{"compound": "CaZnGe", "space_group": "No. 63", "method": "HSEsol", "V/N [Å³/atom]": 21.3}
{"compound": "Mn₃FeAl₄", "space_group": "No. 123", "method": "r2SCAN meta-GGA", "remark": "doubtful: it relaxed to a cell whose proportions differ from the given one's by over 8%", "V/N [Å³/atom]": 13.1}
{"compound": "RaPdBr₆", "space_group": "No. 166", "method": "SCAN", "remark": "doubtful: it includes the strain energy of another functional's geometry", "ΔHf [eV per atom]": -1.25}
{"compound": "K₂Li₄PSb", "space_group": "No. 25", "method": "PET-MAD-S 1.6 (machine-learned potential)", "Hill-averaged shear modulus GH [GPa]": 14.99, "Young's modulus E in the Hill approximation [GPa]": 36.65, "νH": 0.222, "speed of sound (longitudinal, polycrystalline) [km/s]": 4.351, "polycrystalline transverse sound velocity [km/s]": 2.600, "θD from the mean sound velocity [K]": 296.1}
{"compound": "Ti₆NbV₂Zn₃", "space_group": "No. 65", "method": "DFT (PBEsol)", "V/N [Å³/atom]": 15.2}
{"compound": "HgScOSe", "space_group": "No. 12", "method": "DFT-LDA", "effective mass of electrons [m_e]": 1.06}
{"compound": "CuAgIn₂Se₂Te₂", "space_group": "No. 1", "system": "strained +1.5% in shear between [010] and [100]", "method": "HSE06 hybrid DFT", "computed band gap Eg [eV]": 0.89}
{"compound": "PtPdSn", "space_group": "No. 12", "method": "DFT (PBEsol)", "wavenumber of the lowest-lying optical phonon at the Brillouin zone centre (negative if imaginary) [cm-1]": 49.80}